Calculated properties

Formula; Case; Theory; Bond distance of the new Al-As bond in the product state [Å]; Bond distance of the new C-In bond in the product state [Å]
adsorbate-free InAs(001)-β2(2×4); "reaction Al(CH3)3(g) → Al(CH3)2* + CH3* (dissociative adsorption; Al(CH3)2 goes to the As atom and CH3 to the In atom) at a threefold atom at the trench's edge and the dimer atom that it bears (bare In and bare As), slab model with a 2.96 nm² lateral cell"; r2SCAN+rVV10; 2.40; 2.19